DFT results

formula; symmetry; case; theory; remark; formation energy at +2% (001) biaxial strain relative to the unstrained crystal, charge state -2, Fermi level at the valence band maximum [meV]
HfZrO4; Pc, No. 7; H_i-Vac_O, an ordered alloy, in its lowest form at each charge; HSE06 hybrid DFT; "the supercell may bias an open shell's anisotropy; a charge isn't stable at this strain; not checked against measurements"; 140